* HfF4(100) surface, reaction Hf(C2H5)2* + F* + Zn(C2H5)2(g) → Hf(C2H5)3* + ZnF(C2H5)(g) at a top Hf atom (originally bonded to 6 F), 1.52 nm² cell: rev-vdW-DF2//r2SCAN+rVV10 (remark: not checked against measurements) energy change on ligand uptake 1.74 eV
* reaction [MoO3(OH)]⁻ + H2O2 ⇌ [MoO2(O2)(OH)]⁻ + H2O in aqueous solution, ligand, in any protonation state: peroxide: DLPNO-CCSD(T)/CBS//B3LYP-D4 plus ωB97M-V/SMD solvation with no outer waters (remark: not checked against measurements, and ωB97M-V/SMD's mean absolute error on binding constants is 8.1 log units) base-10 logarithm of the equilibrium constant at 25 °C 4.6
* the gas-phase reaction WCl5 + SiH4 → WHCl4 + SiH3Cl: PBE0-D3(BJ) (remark: not checked against measurements; spin-orbit coupling is treated only roughly) single-step enthalpy of the transition state relative to separated reactants at 298 K 52.3 kJ/mol, activation entropy at 298 K and 1 bar for a single step, relative to separated reactants -140 J/(mol K)
* indium zinc oxide (amorphous, 1 In per 1 Zn), O atom (bonded to 4 Zn; 2.96 Å from the defect) at an O vacancy holding one H (charge +1; as H on metal; the missing O was bonded to 2 In and 1 Zn; nearest metals Zn at 1.9 Å, In at 1.9 Å, In at 2.1 Å, Zn at 3.4 Å and Zn at 3.5 Å): LAK on r2SCAN geometries (remark: such values missed their lab check; a learned potential made the glass) oxygen-17 quadrupolar coupling C_Q -1.63 MHz
* slab model of the orthorhombic Pca21 HfO2 (001) surface (free-standing, 6 cation layers), polar axis c, with 2 HCl taken up on each face per 26 Å² cell, faces named by its polarization as cut: PBEsol on r2SCAN+rVV10 geometries (remark: not checked against measurements; the film left that phase as it relaxed, and what it became depends on the search; rough, as the bare film leaves this phase) ΔE_ads per HCl vs. the bare slab (exothermic if negative) -1.341 eV
* gas-phase reaction of RhCl(PF3)2 with H2 giving the oxidative-addition product RhH2Cl(PF3)2: ωB97M-V//ωB97X-D3(BJ) (remark: this method missed its lab check on activation energies) enthalpy of the singlet transition state for step 2 of 2 relative to the separated reactants at 298 K -43.2 kJ/mol
* one Ga atom on free-standing monolayer 1T-HfS2 with one S vacancy in the upper face, at the transition state for passing through: r2SCAN+rVV10 (remark: the spin state depends on the k-mesh) site-projected moment of Ga (Hirshfeld scheme) 0.01 μ_B, total spin magnetic moment 1 μ_B
* amorphous SiCN:H dielectric whose H atomic fraction is 21% (represented by Si46N32C26H28), one triplet O2 molecule: rev-vdW-DF2 on r2SCAN+rVV10 geometries (remark: not checked against measurements; the glass is a bond-switching model; the search can miss sites where the gas takes an electron or reacts; for the intact gas, which may also react with the glass; may be too low, as a cell with no path isn't counted; in some cells another electronic state may be lower) overall permeation barrier along the optimal minimum-energy path (MEP) through the glass, referenced to the isolated gas species (3-cell median) 1.16 eV, energy barrier for diffusion along the easiest path through the glass (highest point minus lowest-energy site, median of 3 supercells) 1.47 eV
* clean GaN(0001)-2×2 with Ga adatoms, neutral P atom on N's site, 1.05 nm² cell: rev-vdW-DF2//r2SCAN+rVV10 (remark: r2SCAN+rVV10 missed its lab check) segregation energy from the sixth atomic layer to the second atomic layer, negative if favourable -1.19 eV
* oxidation of the Si–Si bond in the silicon cluster model Si(OH)3-SiH3 by ClO⁻ in aqueous solution, 3 further explicit waters, etchant at 1 mol/L, one-step oxidation: ωB97M-V/SMD//B3LYP-D4 (remark: this method missed its lab check) Eel(reactant complex) − Eel(separated reactants) -58.7 kJ/mol, electronic energy of the transition state relative to the separated reactants (2 Si-O bonds form, Si-Si breaks and O-Cl breaks) -36.6 kJ/mol, relative electronic energy of the product complex (separated reactants set to zero) -605.3 kJ/mol
* polar orthorhombic (Pca21) Hf0.5Zr0.5O2 with Ce on 12.5% of the cation sites, (001) film at 0% biaxial strain, one quasi-random Hf14Zr14Ce4O64 cell: LDA (remark: not checked against measurements) computed energy gap (counting any defect levels) 2.08 eV
* reaction NiCp2* → Ni(cyclo[CCHCHCHCH])(Cp)* + H* on Si-terminated NiSi2(111): harmonic transition-state theory on rev-vdW-DF2 (remark: this method missed its lab check on barriers) log10 of the forward rate constant in s⁻¹ at 200 °C 4.1, log10 of the forward rate constant in s⁻¹ at 300 °C 5.9, log10 of the forward rate constant in s⁻¹ at 400 °C 7.2, log10(k_rev/s⁻¹) at 300 °C, per site at unit coverages -4.5, log₁₀ of the surface reaction probability per collision from the gas phase at 300 °C -2.6
* 4H-SiC (P63mc) with As on 2.08% of the Si sites (1.0×10²¹ cm⁻³), periodic array of neutral dopants, site beside 4 C (quasi-cubic), at the undoped r2SCAN lattice, site symmetry 3m, no spin-orbit coupling: LAK on r2SCAN geometries (remark: not checked against measurements; another form is close in energy, and other methods may prefer it) free-electron density normalized to the dopant density (n/N_dop) 1
* amorphous Si3N4 with 4.3 NH2 and 4.3 NH per nm², reaction N-H* + AlHMe2 → N-AlMe2* + H2 (AlHMe2 = hydridodimethylaluminium), 1.16 nm² cell: HSE06-D3(BJ)//r2SCAN+rVV10 (remark: r2SCAN+rVV10 missed its lab check on barriers; a higher saddle may lie on the way; its edge-sharing tetrahedra may be unusually reactive; one patch of a glass that a learned potential made; the slab has a lower form) activation energy from the adsorbed state 0.81 eV, transition-state energy relative to the separated reactants -1.18 eV
* the Σ51 (117)[1-10] symmetric tilt grain boundary in fcc Al: r²SCAN radius of the largest sphere that contains no nucleus 2.20 Å
* reaction Ru(cyclo[CCHCHCHCH])(Cp)* → Ru(Cp)* + cyclo[CCHCHCHCH]* on Ru(10-11): harmonic transition-state theory on RPBE//rev-vdW-DF2 log10 of the forward rate constant in s⁻¹ at 200 °C 6.2, log10 of the forward rate constant in s⁻¹ at 300 °C 7.4, log10 of the forward rate constant in s⁻¹ at 400 °C 8.2, log10(k_rev/s⁻¹) at 300 °C, per site at unit coverages 5.8
* an isolated pair of neutral Se and Mo atoms, lowest electronic state found, classical scattering by the repulsive part of the potential, by centre-of-mass energy: scalar-relativistic MP2 (remark: not checked against measurements; less sure, as one determinant describes the pair poorly) momentum-transport cross section for collisions at 100 eV 4.57 Å², momentum-transport cross section for collisions at 300 eV 2.87 Å², momentum-transport cross section for collisions at 1000 eV 1.53 Å², momentum-transport cross section for collisions at 3000 eV 0.816 Å²
* bare Mo(110) surface, Hf atom (bonded to 4 N, and to Mo of the surface) of intact adsorbed Hf(NMe2)4, coverage 0.89 per nm²: r2SCAN ΔSCF on r2SCAN+rVV10 geometries (remark: its lab check passed, but had no case like this; its calibration, in a metal, may not carry over; less sure for a transition metal in a compound) Hf 4f7/2 core-level binding energy (CLBE, Fermi-level reference, aligned to one measured peak) 15.11 eV
* amorphous Al2O3 surface with OH at an areal density of 7.2 nm⁻², Ti atom (bonded to 4 O, and to O of the surface) of intact adsorbed Ti(OMe)4, coverage 0.90 per nm²: r2SCAN ΔSCF on r2SCAN+rVV10 geometries (remark: not checked against measurements; one small patch, and a learned potential made the glass; the surface is metastable, as it has a lower form; less sure, as electrons probably drifted into a level that the hole pulls down; less sure for a transition metal in a compound) core-level Ti 2p3/2 binding-energy shift (relative to Ti bonded to 4 O in gaseous Ti(OMe)4) 0.38 eV, final-state (screening) part of the Ti 2p3/2 shift (relative to Ti bonded to 4 O in gaseous Ti(OMe)4) -1.00 eV
* gas-phase reaction Ni(Me-amd)2 → NiH(Me-amd) + CH3NC(CH3)NCH2, Me-amd: N,N'-dimethylacetamidinate: RPBE//PBE0-D3(BJ) (remark: not checked against measurements; a ground state's spin is unsure) reaction enthalpy at 298 K 245.0 kJ/mol
* pair of neutral Mg and In atoms in vacuum, lowest electronic state found, spin-unrestricted: scalar-relativistic r2SCAN ⟨S^2⟩ at 0.5 Å separation 0.76, ⟨S^2⟩ at 0.6 Å separation 0.76, ⟨S^2⟩ at 0.7 Å separation 0.76, ⟨S^2⟩ at 0.8 Å separation 0.75, ⟨S^2⟩ at 0.9 Å separation 3.75, ⟨S^2⟩ at 1 Å separation 3.75
* AlCl2(a) → AlCl(a) + Cl(a) on the Rh(211) facet: harmonic transition-state theory on rev-vdW-DF2 (remark: this method missed its lab check on barriers) log10 of the forward rate constant in s⁻¹ at 200 °C 12.2, log10 of the forward rate constant in s⁻¹ at 300 °C 12.2, log10 of the forward rate constant in s⁻¹ at 400 °C 12.3, log10(k_rev/s⁻¹) at 300 °C, per site at unit coverages 8.5
* TiN [Fm-3m, no. 225], Pd_i: optB86b-vdW on r2SCAN geometries (remark: not checked against measurements) solution energy of Pd relative to bulk Pd 10.10 eV
* α-cristobalite SiO2(101) surface with 4.9 single silanol groups per nm², band of the bend of OH bonded to Hf and Si (the lower in wavenumber of 2 such; one mode per cell) at the reacting site before the step Hf-O-H* + SiCl4 → Hf-O-SiCl3* + HCl (earlier: HfCl4 binds at O-H and loses Cl as HCl, then H2O replaces the grafted group's Cl with OH, releasing HCl (three times)), 1.6 nm² cell: r2SCAN+rVV10 (remark: less sure, as it couples to atoms that were held) portion of the band attributable to the stated motion 61 %
* reaction SiCl2* → SiCl* + Cl* on Si-terminated ZrSi2(021) (axes c < a < b): rev-vdW-DF2 (remark: the saddle is mainly another motion than the bond's breaking) transition-state Si–Cl bond length for the bond being broken 2.30 Å, rigid-slab imaginary frequency at the first-order saddle point, given as a positive number 20 cm^-1, net QTAIM charge on the adsorbate in the transition state -0.46 e, zero-point energy correction to the forward activation energy -0.01 eV
* vapor-phase conversion of MoCl4 to Mo(CH3N(CH3)NH)Cl3 by protonolysis with (CH3)2NNH2 (byproduct HCl): ωB97M-V//ωB97X-D3(BJ) (remark: this method missed its lab check on transition metals' reaction enthalpies) enthalpy of reaction at 298 K -28.9 kJ/mol, ΔG of reaction at 100 °C and 1 bar -20.7 kJ/mol, ΔG of reaction at 200 °C and 1 bar -18.7 kJ/mol, ΔG of reaction at 300 °C and 1 bar -16.9 kJ/mol, ΔG of reaction at 400 °C and 1 bar -15.3 kJ/mol
* GaN with dual cation substitution by Ca (8.33%) and Ge (8.33%) in the layered-hexagonal (h-BN-type) phase, layers held planar, stress-free, one quasi-random Ga40Ca4Ge4N48 cell: HSE06 on r2SCAN+rVV10 geometries (remark: not checked against measurements) highest occupied level relative to that of the wurtzite phase, aligned at the anions 0.30 eV, conduction-band offset relative to the wurtzite phase, aligned at the anions -0.04 eV
* metathesis reaction CoCl2 + Al(CH3)3 → Co(CH3)Cl + Al(CH3)2Cl in the gas phase: collision-limit rate theory on PBE0-D3(BJ)//ωB97X-D3(BJ) (remark: not checked against measurements; no saddle was found, and the real rate may be far lower; the pair may be trapped as a complex) log10 of the upper-bound bimolecular rate constant in cm³/(molecule·s) at 100 °C (high-pressure limit) -9.5, log10 of the upper-bound bimolecular rate constant in cm³/(molecule·s) at 200 °C (high-pressure limit) -9.4, log10 of the upper-bound bimolecular rate constant in cm³/(molecule·s) at 300 °C (high-pressure limit) -9.4, log10 of the upper-bound bimolecular rate constant in cm³/(molecule·s) at 400 °C (high-pressure limit) -9.4
* hydroxylated rutile SnO2(110), with 4.7 terminal OH and 4.7 bridging OH per nm², after adsorbing 4.7 HCl per nm², removal of one surface atom as H2O(g), 1.29 nm² cell: rev-vdW-DF2//r2SCAN+rVV10 (remark: not checked against measurements; an upper bound; sensitive to the slab's thickness) energy required for removal at the least strongly held site found, any ligands being taken from the surface 0.81 eV
* electron-induced loss of a singly charged oxygen cation from gas-phase SOBr2 leaving neutral SBr2 and 2 free electrons: ωB97M-V//ωB97X-D3(BJ) (remark: not checked against measurements) 0 K thermochemical limit for the reaction 17.91 eV
* ion-pair process e⁻ + Ni(C2H4)(CO)3 → [Ni(CO)3]⁻ + [C2H4]⁺ + e⁻ (gas phase): ωB97M-V//ωB97X-D3(BJ) (remark: not checked against measurements) 0 K thermochemical limit for the reaction 9.98 eV
* wurtzite BeO [P63mc, no. 186], Na_i: r2SCAN with HSE06 band edges (remark: the carriers may be the host's own; a lower state may be missing; a further charge may be stable) only thermodynamically stable charge state 1 e